DFT results

Compound & Symmetry & Case & Theory & Nearest H–Ru separation [Å] \\
\hline
hexagonal Ru & P63/mmc & Mo-H pair (Mo on Ru's site and interstitial H), separated by 3.57 Å, 2 host atoms adjacent to both, 6 Ru around H, 96-site supercell & r2SCAN & 1.93 \\